Computed values

vdW-DF2 run on atomic H adsorbed on bare β-Mo2N(001), coverage 0.69 per nm² (remark: the same calculation in r2SCAN+rVV10 missed its lab check; the surface is metastable, as it has a lower form) finished: electronic adsorption energy ΔE_ads, exothermic negative = -2.57 eV, E_ads (vs. ½ H2) = -0.12 eV
r²SCAN+rVV10 run on GeCl4 adsorbed at the fluorinated (-111) face of monoclinic HfO2, 18.3 F per square nanometre, associative (non-dissociative) adsorption at 0.76 nm⁻² (remark: not checked against measurements; the surface is metastable, as it has a lower form) finished: electronic adsorption energy ΔE_ads, exothermic negative = -0.49 eV
rev-vdW-DF2 run on SiMe2Cl2 adsorbed on bare Cu(111), coverage 1.14 per nm², intact (remark: the same calculation in r2SCAN+rVV10 missed its lab check; at best metastable, as a reacted form is lower in r2SCAN+rVV10) finished: electronic adsorption energy ΔE_ads, exothermic negative = -0.42 eV
HSE06-D3//r²SCAN+rVV10 run on Mo(NtBu)2(NMe2)2 adsorbed on hydroxylated α-Al2O3(0001), with 15.3 bridging OH per nm², associative (non-dissociative) adsorption at 0.73 nm⁻² (remark: not checked against measurements) finished: electronic adsorption energy ΔE_ads, exothermic negative = -1.21 eV
optB88-vdW//rev-vdW-DF2 run on atomic Br adsorbate/tetragonal WSi2(112) (Si-terminated) (remark: the same calculation in rev-vdW-DF2 missed its lab check) finished: adsorbate binding energy (negative = attractive) = -3.29 eV, formation energy relative to HBr(g) and H2(g) = -1.66 eV
ωB97M-V//r²SCAN+rVV10 run on AlMe2Cl adsorbed on bare hexagonal La2O3(0001), associative (non-dissociative) adsorption at 0.83 nm⁻² (remark: not checked against measurements; counts from the monomer, though the vapour can be largely dimers) finished: electronic adsorption energy ΔE_ads, exothermic negative = -2.90 eV
r²SCAN+rVV10 run on SiH2(NEt2)2 adsorbed on Mo(110), with half a layer of O in threefold hollows (2×1), coverage 0.55 per nm², intact (remark: not checked against measurements; at best metastable, as a reacted form is lower in r2SCAN+rVV10) finished: electronic adsorption energy ΔE_ads, exothermic negative = -1.46 eV
rev-vdW-DF2//r²SCAN+rVV10 run on SiH2Cl2 adsorbed on Si(100)-(2×1), with one OH and one H on each dimer, and every OH on the same side of the row, coverage 0.85 per nm², intact (remark: not checked against measurements) finished: electronic adsorption energy ΔE_ads, exothermic negative = -0.45 eV
RPBE//rev-vdW-DF2 run on PH3/RhSi(011) (MnP-type, Si-terminated, axes b < a < c) (remark: the same calculation in rev-vdW-DF2 missed its lab check) finished: adsorbate binding energy (negative = attractive) = -0.55 eV
r²SCAN+rVV10 run on WCl5/a-Si3N4 (4.3 NH2 nm⁻², 4.3 NH nm⁻²), associative (non-dissociative) adsorption at 0.86 nm⁻² (remark: not checked against measurements; one small patch, and a learned potential made the glass; the surface is metastable, as it has a lower form; a bond of the surface opens) finished: electronic adsorption energy ΔE_ads, exothermic negative = -2.28 eV
RPBE-D3//r²SCAN+rVV10 run on ZrCl4/Ge(100)-(2×1)-H (one H bonded to each dimer atom), associative (non-dissociative) adsorption at 0.78 nm⁻² (remark: not checked against measurements) finished: electronic adsorption energy ΔE_ads, exothermic negative = -0.56 eV
r²SCAN+rVV10 run on SiH3(NiPr2) adsorbed on bare α-quartz SiO2(0001), closed by siloxane bridges, coverage 0.70 per nm², intact (remark: not checked against measurements) finished: electronic adsorption energy ΔE_ads, exothermic negative = -0.45 eV
HSE06-D3//r²SCAN+rVV10 run on WF6 adsorbate on dimerized Si0.5Ge0.5(100), 2×1 reconstruction, every dimer atom carrying exactly one H, associative (non-dissociative) adsorption at 0.82 nm⁻² (remark: not checked against measurements; the gap nearly closes, so it's sensitive to the cell and method; one random arrangement of the alloy) finished: electronic adsorption energy ΔE_ads, exothermic negative = -0.42 eV
r²SCAN+rVV10//rev-vdW-DF2 run on Ru(dmbd)(CO)3 adsorbed on Ru(10-11), dmbd: 2,3-dimethylbutadiene (remark: the same calculation in rev-vdW-DF2 missed its lab check; some starts fell apart, so it may be short-lived) finished: adsorbate binding energy (negative = attractive) = -5.17 eV, formation energy (reference phases: Ru(s), CH4(g), H2O(g), H2(g)) = 7.48 eV
r²SCAN+rVV10 run on SiMe4 adsorbed on TiN(111), with a full layer of O in the places of the next N, associative (non-dissociative) adsorption at 1.08 nm⁻² (remark: not checked against measurements; an idealized termination) finished: electronic adsorption energy ΔE_ads, exothermic negative = -0.37 eV
rev-vdW-DF2//r²SCAN+rVV10 run on CoCp(CO)2 adsorbed on bare AlN(10-10), coverage 1.08 per nm², intact (remark: not checked against measurements) finished: electronic adsorption energy ΔE_ads, exothermic negative = -3.19 eV
ωB97M-V//r²SCAN+rVV10 run on O2* on bixbyite Y2O3(111) fluorinated with 3.1 bridging F per nm², associative (non-dissociative) adsorption at 0.52 nm⁻² (remark: not checked against measurements) finished: electronic adsorption energy ΔE_ads, exothermic negative = -0.21 eV
RPBE//rev-vdW-DF2 run on SiCl3F* on the Si-terminated hexagonal MoSi2(10-11) surface (remark: the same calculation in rev-vdW-DF2 missed its lab check) finished: adsorbate binding energy (negative = attractive) = 0.22 eV, energy of formation from HF(g), SiH4(g), HCl(g) and H2(g) = -3.00 eV
r²SCAN+rVV10 run on acetic acid adsorbed on bare monoclinic WO3(001), associative (non-dissociative) adsorption at 0.92 nm⁻² finished: electronic adsorption energy ΔE_ads, exothermic negative = -1.47 eV
HSE06-D3//r²SCAN+rVV10 run on WOCl4 on the hydroxylated (-111) facet of monoclinic-phase ZrO2 bearing 4.5 bridging OH nm⁻², associative (non-dissociative) adsorption at 0.75 nm⁻² (remark: not checked against measurements; a bond of the surface opens) finished: electronic adsorption energy ΔE_ads, exothermic negative = -2.98 eV
ωB97M-V//r²SCAN+rVV10 run on SiMe4 adsorbed on a free monolayer of h-BN, coverage 0.74 per nm², intact (remark: not checked against measurements) finished: electronic adsorption energy ΔE_ads, exothermic negative = -0.37 eV
optB88-vdW//rev-vdW-DF2 run on CH2CCHCCH adsorbed on Al/Rh-terminated RhAl(110) (remark: the same calculation in rev-vdW-DF2 missed its lab check) finished: adsorbate binding energy (negative = attractive) = -3.11 eV, formation energy relative to CH4(g) and H2(g) = 6.13 eV
RPBE-D3//r²SCAN+rVV10 run on CF4 adsorbate on the clean (110) face of rutile-structured SnO2, associative (non-dissociative) adsorption at 0.78 nm⁻² (remark: not checked against measurements; depends on the slab's thickness) finished: electronic adsorption energy ΔE_ads, exothermic negative = -0.14 eV
r²SCAN+rVV10 run on N2O adsorbate on the clean (110) face of rutile-structured TiO2, associative (non-dissociative) adsorption at 0.87 nm⁻² (remark: depends on the slab's thickness) finished: electronic adsorption energy ΔE_ads, exothermic negative = -0.52 eV